DFT results

N2H4 adsorbed on a free monolayer of WS2 (coverage 0.72 per nm², intact) was studied in r²SCAN+rVV10, where its surface deformation energy equals 0.00 eV, its adsorbate deformation energy equals 0.00 eV, its interaction energy of the deformed adsorbate and surface equals -0.27 eV, its nonlocal dispersion contribution to the adsorption energy equals -0.15 eV, its change in zero-point vibrational energy on adsorption equals 0.02 eV and its highest harmonic ν̃ of the adsorbate equals 3544 1/cm. Within rev-vdW-DF2, Al(N(CH3)2)2Cl adsorbed on Al/Cu-terminated η2-CuAl(001) (axes b < c < a) is found to have a nearest-neighbour distance from adsorbate Al to surface Al of 2.56 Å, a d(N_ads–Al_surf), shortest of 2.01 Å, a d(Al–N) in the adsorbate of 2.00 Å, a d(C–N) in the adsorbate of 1.49 Å and a d(Al–Cl) in the adsorbate of 2.18 Å. Within r²SCAN+rVV10, a single In adatom on clean TaC(100) is found to have a distance to the closest C atom at the energetically most favorable site of 2.32 Å, a vertical adatom height in the most favourable adsorption site, referenced to the clean surface's outermost atom of 2.27 Å, a Bader charge at the lowest-energy site of 0.13 e and an abs(μ_spin) on the adatom (Hirshfeld, lowest site) of 0.00 μB. the gas-phase dissociation Mn(OH)(Me-amd)⁻ → Mn(OH)⁻ + Me-amd (Me-amd: N,N'-dimethylacetamidinato) was studied in ωB97M-V//ωB97X-D3(BJ) (remark: not checked against measurements; spin-contaminated), where its dissociation energy at 0 K equals 2.87 eV. A free-standing (0001) nanofilm (thickness 3.02 nm) of MoP (space group No. 187) (19 atomic layers, Mo-terminated on both sides, ordered H adlayer of 5.5 atoms/nm² on the top surface, T = 300 K, transport along [11-20]) was studied in PBEsol on rescaled r²SCAN geometries (remark: not checked against measurements), where its width-normalised Sharvin conductance GSh/W equals 21.4 G₀/nm, its area-specific ballistic conductance G_bal/A equals 0.553 ×10¹⁵ S/m², its ballistic G/A as a fraction of the bulk value equals 0.881, its conductivity normalised by its bulk value at the same constant τ equals 0.567 and its ballistic conductance relative to the clean film along the same crystal direction equals 0.891. The band of the bend of CH bonded to two C and Ru (mixed with the C-C stretch of CH3 bonded to C; the 2nd highest in wavenumber of 4 such; 2 modes per cell) at the reacting site after the step Cu(acac)2 → Cu(acac)* + acac* on clean (0001) surface of ruthenium (A_cell = 1.0 nm²) was studied in r²SCAN+rVV10 (remark: such values missed their lab check in r2SCAN+rVV10; the product may have lower forms), where its intensity-weighted average harmonic wavenumber equals 1159 1/cm. The ligand transfer F* + SiCl4 → Cl* + SiFCl3, which hands Cl to the added Zr atom (originally bonded to 6 F; already with 2 Cl in place of as many F) on (100) surface of β-ZrF4 with one ZrF4 unit added (A = 1.54 nm² per surface cell) was studied in ωB97M-V//r²SCAN+rVV10 (remark: r2SCAN+rVV10 missed its lab check on barriers; the product has a lower form), where its highest overall barrier between any state and a later state, with the desorption step counted equals 1.12 eV. Within r2SCAN meta-GGA, P trapped at a vacancy of Al in CoAl (space group Pm-3m) (P next to 8 Co and 6 Al, including the vacancy's formation, P taken from PH3 with release of H2, removed Al referred to the pure element) (remark: not checked against measurements; run without spin, though r2SCAN would give the crystal moments) is found to have a solution energy without ZPE correction of 1.12 eV and a ZPE-corrected solution energy of 0.93 eV. Within DD-PBE0 on HSE06 geometries, lanthanum at the hafnium position adjacent to tantalum at the hafnium position in HfO2 (space group No. 29) (charge -1, spin 1/2, about C1 symmetry, nucleus: Hf with 7 O at 2.04 to 2.24 Å, 3.51 Å from the atom with the most spin) (remark: hardly checked against measurements for such a metal; the electron may be partly the host's own; the isotropic part lacks core polarization) is found to have a ¹⁷⁷Hf Fermi contact hyperfine interaction of 19.2 MHz and a dipolar ¹⁷⁷Hf hyperfine coupling constant T (A∥ = a_iso + 2T) of 0.72 MHz. A Ga atom (bonded to 4 O; 3.58 Å from the defect) at an O vacancy holding one H (charge +1; as H on metal; the missing O was bonded to 3 Ga; nearest metals Ga at 1.7 Å, Ga at 1.9 Å, Ga at 2.4 Å, Ga at 3.6 Å and Ga at 3.8 Å) in amorphous multicomponent oxide with In, Ga and Zn cations in a mole ratio of 1:4:1 was studied in r2SCAN meta-GGA (remark: such values missed their lab check; a learned potential made the glass), where its nuclear quadrupole coupling constant C_Q of ⁷¹Ga equals -22.6 MHz and its asymmetry parameter η of the electric field gradient tensor equals 0.46. A manganese interstitial defect in hexagonal La2O3 (space group No. 164) (under the most favourable growth conditions for the dopant, Δμ_Mn = 0 eV relative to the elemental phase) was studied in r²SCAN with HSE06 band edges (remark: a lower state may be missing; not checked against measurements), where its E_form at the VBM (q = +3) equals -5.70 eV, its E_form at the VBM (q = +2) equals -3.55 eV, its E_form at the VBM (q = +1) equals 0.25 eV, its E_form at the VBM (q = 0) equals 4.67 eV, its E_form at the VBM (q = -1) equals 8.80 eV and its E_form at the VBM (q = -2) equals 13.51 eV. Within DFT (PBEsol), vacancy-compensated Sr-doped HfO2 in the antipolar Pbca structure, 6.25% Sr on cation sites, 3.12% V_O on O sites (0% biaxial strain relative to the polar phase's (001) plane, lowest-energy orientation for this phase, one Hf30Sr2O62 SQS cell) (remark: not checked against measurements) is found to have a shortest axis of the pseudocubic unit cell of 5.023 Å, an intermediate pseudocubic lattice constant of 5.111 Å and a longest cell edge in the pseudocubic setting of 5.254 Å. The band of the symmetric Si-O stretch of O bonded to Ga and Si (mixed with the Ga-O stretch of O bonded to Ga and Si; one mode per cell) at the reacting site after the step O-H* + O-SiH2(NEt2)* → (O)2SiH2* + HNEt2 (earlier: SiH2(NEt2)2 binds at O-H and loses NEt2 as HNEt2) on OH-terminated amorphous InGaZnO4 (6.9 OH nm⁻²) (A_cell = 1.2 nm²) was studied in rev-vdW-DF2 (remark: one small patch, and a learned potential made the glass; the product may have lower forms), where its mean length of the bonds involved in the stretch equals 1.643 Å. the reaction Pt(CH3)3(Cp)* → Pt(cyclo[CCHCHCHCH])(CH3)3* + H* on Si-terminated PtSi(011) (axes b < a < c) precovered with 5.7 I per nm² (1.58 nm² cell) was studied in harmonic transition-state theory on r²SCAN+rVV10//rev-vdW-DF2 (remark: the same calculation in rev-vdW-DF2 missed its lab check on clean surfaces' barriers; the layer rearranges into a higher form than its reference, and a lower one may exist; may be too fast, as any rise to the separated fragments isn't counted), where its log10 of the reactive sticking probability at 300 °C, assuming no blocking by the layer equals -18.5. Within HSE06 on r²SCAN geometries, an O atom (bonded to 2 In and 2 Zn; 3.16 Å from the defect) at an O vacancy holding one H (charge +1; as H on metal; the missing O was bonded to 3 In and 1 Zn; nearest metals In at 2.0 Å, Zn at 2.3 Å, In at 2.4 Å, In at 2.5 Å and Zn at 2.8 Å) in amorphous multicomponent oxide with In, Ga and Zn cations in a mole ratio of 2:1:3 (remark: such values missed their lab check; a learned potential made the glass) is found to have a ¹⁷O C_Q of -2.18 MHz. An O atom (bonded to 2 Ga and 1 Zn at 1.82 to 1.96 Å) in amorphous multicomponent oxide with In, Ga and Zn cations in a mole ratio of 3:2:1 (quenched, defect-free, sample ID 6) was studied in r2SCAN meta-GGA (remark: such values missed their lab check; a learned potential made the glass), where its ¹⁷O C_Q equals 4.92 MHz and its asymmetry parameter η of the electric field gradient tensor equals 0.82.